crystal  theory  remark  Ni–V pair migration energy along [1-10] (Al sites) [eV]  Ni–V pair migration energy along [11-4] (Al sites) [eV]  activation energy for migration of the Ni interstitial or interstitialcy along [1-10] [eV]  activation energy for migration of the Ni interstitial or interstitialcy along [11-4] [eV]
intergranular diffusion of Ni along the Σ9 (221)[1-10] symmetric tilt boundary in fcc Al  DFT (PBEsol)  the same calculation in r2SCAN missed its lab check  0.56  0.70  0.64  1.28